{"formula": "K2CdZnF6", "sg": "Fm-3m", "xc": "PET-MAD-S 1.6 (machine-learned potential)", "compression modulus [GPa]": 74}